DFT results

| Formula | Case | Functional | Remark | Result |
|---|---|---|---|---|
| underdense amorphous InGaZnO4 of density 5.53 g/cm³ | O atom (bonded to 4 Zn; 3.17 Å from the defect) at an O vacancy holding two H (charge +2; as one H on metal and a hydroxyl; the missing O was bonded to 4 In; nearest metals In at 2.3 Å, In at 2.3 Å, In at 2.3 Å, In at 2.6 Å and Ga at 3.6 Å) | r2SCAN | such values missed their lab check; a learned potential made the glass; the sign means little, as η is near 1 | ¹⁷O NMR quadrupolar coupling parameter C_Q -2.24 MHz; asymmetry parameter of the nuclear quadrupole interaction 0.94 |
| free-standing wurtzite (P6_3mc) ZnO(11-20) slab with 5 cation layers | nothing adsorbed on either face | LDA on r2SCAN+rVV10 geometries | not checked against measurements | surface energy (mean of both faces) 1.2 J/m²; energy relative to bulk wurtzite (P63mc) 444.2 meV per cation; abs. face-to-face vacuum-level offset 0.00 eV |
| HfCl4 adsorbed on bare 4H-SiC(11-20) | coverage 0.93 per nm², intact | r2SCAN+rVV10 | this method missed its lab check | ΔE_ads (negative means binding) -3.04 eV |
| amorphous SiO2 with 4.1 OH per nm², carrying the product of O-H* + Ru(EtCp)(dmpd) → O-Ru(EtCp)* + Hdmpd | reaction Ru(EtCp)* + H2 → RuH(EtCp)* + H* (with that H on an atom that held the fragment), 1.45 nm² slab cell, gas phase at 10 Pa | transition-state theory on HSE06-D3(BJ)//r2SCAN+rVV10 | not checked against measurements; one patch of a glass that a learned potential made; the precursor's own reaction is doubtful; the product can fall back, so it assumes a further step that takes 1 s; the product is barely a minimum; the reference surface isn't in its lowest form; the reference surface relaxed to a lower form; the slab has a lower form | base-10 logarithm of the per-site net rate in s⁻¹ at 150 °C, assuming no competing reactions -16.2; base-10 logarithm of the per-site net rate in s⁻¹ at 250 °C, assuming no competing reactions -15.2; base-10 logarithm of the per-site net rate in s⁻¹ at 350 °C, assuming no competing reactions -14.4; base-10 logarithm of the per-site net rate in s⁻¹ at 450 °C, assuming no competing reactions -13.9 |
| isolated neutral Se–Ir diatomic system | lowest state found, referenced to the free atoms | scalar-relativistic LDA | not checked against measurements | interatomic potential at 0.8 Å 534.0 eV; interatomic potential at 0.9 Å 326.8 eV; interatomic potential at 1 Å 201.8 eV |
| Si(111), with one H on each top Si atom | etch step Cl(g) → Cl (on the site's own Si), with none of the surface's bonds parted (the first reaction of Cl• near the Si-Si back bond of (*Si)3SiCl), 1.15 nm² cell | HSE06-D3(BJ)//r2SCAN+rVV10 | this method missed its lab check on barriers; a barrierless path may exist; a structure isn't fully relaxed; another bond may react more easily; its electronic state is in doubt; semilocal DFT tends to lower or remove radicals' barriers; the etchant has already bound at the start; the saddle may be that of another motion | activation energy from the initial state 0.48 eV |
| La_Al at the 180° (10-10) domain wall in wurtzite AlN | inversion domain boundary of zigzag IDB* type, charge state 0, wall area per defect 93 Å² | HSE06 on r2SCAN+rVV10 geometries | not checked against measurements; a deeper place may be missing | E_bind (defect–wall, positive when attractive) 0.048 eV |
| bare (0001) surface of α-Al2O3 | surface Al atom (bonded to 3 O, and to Cl of the adsorbate; 0.2 Å above the adsorbate-free surface's top heavy atom; one of 2 alike) beside intact adsorbed Si2Cl6, adsorption density 0.73 nm⁻² | HSE06 ΔSCF on r2SCAN+rVV10 geometries | its lab check passed, but had no case like this; its calibration, in a metal, may not carry over; at best metastable, as a reacted form is lower | Al 2p3/2 core ionization energy (relative to the vacuum level of the surface with no adsorbate, calibrated using one experimental peak) 78.79 eV |